Calculated properties

Crystal & Space group & Case & Method & Zero-phonon line for hole capture in charge state -1 [eV] & Relaxation energy for hole capture in charge state -1 [eV] & Mean phonon energy ħω for hole capture at q = -1 [meV] & Lower bound on the Huang–Rhys factor S for hole capture in charge state -1 & ΔEb (classical, nonradiative hole capture, q = -1) [eV] & Peak emission energy Eem for hole capture at charge -1 (if radiative) [eV] \\
\hline
BaGeOF4 & #57 & fluorine-on-oxygen antisite & r²SCAN with HSE06 band edges & 4.12 & 2.09 & 48 & 43.3 & 0.50 & 2.03 \\